ωB97M-V//ωB97X-D3(BJ) gives gaseous HfMeF2 (name: difluoro(methyl)hafnium) a Hf 5d share of the orbital emptied by vertical ionization of 55 %, a Hf 6s share of the orbital emptied by vertical ionization of 36 %, a share of the orbital emptied by vertical ionization that lies outside the free atoms' occupied shells of 8 % and a root-mean-square radius of the orbital emptied by vertical ionization of 1.6 Å. ωB97M-V without VV10//ωB97X-D3(BJ) gives gaseous BaH2 (name: barium dihydride) (remark: not checked against measurements) a mean static electronic polarizability of 9.18 Å³. r2SCAN+rVV10 predicts that a full inhibitor layer of C6H6 (bound by C6H6 → C6H6*) on Ru (0001), bare (1.57 nm² cell, 2.5 molecules per nm²) has a work function of 3.48 eV. transition-state theory on r2SCAN+rVV10 predicts that the reaction O-H* + Hf(NMe2)4 → O-Hf(NMe2)3* + HNMe2 (Hf(NMe2)4 = tetrakis(dimethylamido)hafnium) at a full inhibitor layer of benzenethiol (bound by PhSH + OH* → C6H5S* + H2O; 4.2 per nm²) on amorphous HfO₂ with 6.7 OH/nm² (1.19 nm² cell, gas at 10 Pa) (remark: not checked against measurements; a surface atom is drawn up, over an unknown barrier; from a constrained structure, not a true saddle; one patch of a glass that a learned potential made; other bonds change too; with estimated vibrations) has a log10 of the net rate per site in s⁻¹, ignoring competing reactions (150 °C) of -33.3, a log10 of the net rate per site in s⁻¹, ignoring competing reactions (250 °C) of -28.0 and a log10 of the net rate per site in s⁻¹, ignoring competing reactions (350 °C) of -24.3. DFT-r2SCAN gives B at the Σ13 (510)[001] symmetric tilt grain boundary in bcc Mo (one solute atom per 0.76 nm²) (remark: not checked against measurements) a free-surface segregation energy from an interstitial site in bulk Mo (negative if bound) (solute at its most stable site on either fracture surface) of -3.17 eV. r2SCAN+rVV10 predicts that a top Li atom (originally bonded to 5 F) carrying 1 I (the surface has 1 F fewer) on (100)-oriented LiF surface (1.18 nm² cell) has a Bader charge of the Li atom of 0.91 e, an outward displacement of the Li atom of 0.12 Å, a length of the Li atom's shortest bond to the surface of 1.86 Å and a number of the Li atom's remaining bonds to the surface of 4. LAK on r2SCAN geometries predicts that a Ga atom (neighbours O at 1.83, 1.91 and 2.01 Å; nearest metal Ga at 2.72 Å; 1.63 Å from the defect) with the most spin in its sphere at an O vacancy (charge +1; the missing O was bonded to 2 Ga and 1 Zn; nearest metals Ga at 1.6 Å, Ga at 1.8 Å, Zn at 2.5 Å, Ga at 3.0 Å and Zn at 3.3 Å) in a-GaZnO (Ga:Zn = 1:1) (remark: not checked against measurements; a learned potential made the glass; the isotropic part lacks core polarization; this form is never the stable one in HSE06) has an isotropic ⁶⁹Ga hyperfine coupling of 2167 MHz, a principal ⁶⁹Ga hyperfine value (smallest in size) of 2101 MHz, a principal ⁶⁹Ga hyperfine value (middle in size) of 2104 MHz and a principal ⁶⁹Ga hyperfine value (largest in size) of 2297 MHz. ωB97X-D3(BJ) predicts that gaseous CaH2⁺ (doublet, rearranged, cation of: calcium dihydride) has a harmonic wavenumber (mode 1 of 3 in ascending order) of 281 cm-1, a harmonic wavenumber (mode 2 of 3 in ascending order) of 448 cm-1 and a harmonic wavenumber (mode 3 of 3 in ascending order) of 4334 cm-1. r2SCAN+rVV10 predicts that a freestanding (101)-oriented ZrO₂ thin film 8 cation layers thick, cut from the ferroelectric orthorhombic Pca2_1 phase (polar axis c, with 1 × (3 O replaced by 2 N) on each face per 37 Å² cell, faces named by its polarization as cut) (remark: not checked against measurements; the film left that phase as it relaxed, and what it became depends on the search) has a mean bond length in cation layer 1 (counted from the polarization's positive face) of 2.077 Å, a mean bond length in cation layer 2 (counted from the polarization's positive face) of 2.150 Å, a mean bond length in cation layer 3 (counted from the polarization's positive face) of 2.158 Å, a mean bond length in cation layer 4 (counted from the polarization's positive face) of 2.135 Å, a mean bond length in cation layer 5 (counted from the polarization's positive face) of 2.136 Å and a mean bond length in cation layer 6 (counted from the polarization's positive face) of 2.157 Å. PBE0-D3(BJ)//ωB97X-D3(BJ) predicts that the gas-phase ion-pair formation e⁻ + TiMeCl2 → TiMeCl⁺ + Cl⁻ + e⁻ (remark: not checked against measurements) has a thermochemical threshold energy at 0 K of 8.56 eV. harmonic transition-state theory on rev-vdW-DF2 predicts that the reaction Ni(tmeda)Cl* + Al(CH3)3Cl* → Ni(tmeda)(CH3)Cl* + Al(CH3)2Cl* on Al/Ni-terminated NiAl(110) (tmeda: tetramethylethylenediamine) (remark: this method missed its lab check on barriers; the barrier may be far too high, as the path may not begin at the reactant's lowest pose; only an estimate, as no saddle converged; further bonds break past the saddle) has a log10 of the forward rate constant in s⁻¹ (200 °C, per site at unit coverages) of -13.4, a log10 of the forward rate constant in s⁻¹ (300 °C, per site at unit coverages) of -8.8 and a log10 of the forward rate constant in s⁻¹ (400 °C, per site at unit coverages) of -5.5. DFT-HSE06 predicts that the Sn-O pair (Sn_{Si}–Oᵢ) in alpha-quartz SiO₂ [P3₂21] (charge +2, spin 1, about C1 symmetry, nucleus: O with 1 O at 1.22 Å, part of the defect and with the most spin) has a net p spin on the atom (in its PAW sphere) of 1.004 electrons. DFT-r2SCAN gives an O vacancy near the interface of amorphous HfO2 on amorphous In3GaZn2O8 (0.5 Å into the amorphous In3GaZn2O8 from interface 1, total charge +2, reaction: H in the O vacancy + H on a nearby anion → the vacancy + H2) (remark: one path at one site in one model; not checked against measurements) a reverse barrier of 0.12 eV. PBE0-D3(BJ)//ωB97X-D3(BJ) gives gaseous Si(SiH3)Cl (name: chloro(silyl)silicon) a vertical ionization energy of 8.45 eV and an adiabatic ionization energy of 8.04 eV. r2SCAN+rVV10 gives AlMe2Cl adsorbed on bare hexagonal La2O3(0001) (coverage 0.83 per nm², intact) (remark: not checked against measurements; counts from the monomer, though the vapour can be largely dimers) an adsorption energy (negative if bound) of -2.87 eV. r2SCAN + Landauer transport gives phosphorus at a Σ7 (321)[-111] symmetrical tilt grain boundary in face-centered cubic rhodium (interstitial, 1.23 solute atoms per nm²) (remark: this method missed its lab check on pure metals' clean boundaries; may not be converged) a specific resistance added to the clean boundary's of -0.018 fΩ m², a specific resistance of 0.485 fΩ m², a mean electron reflection probability of 52.9 % and a Landauer conductance per area of 1.089 ×10¹⁵ S/m².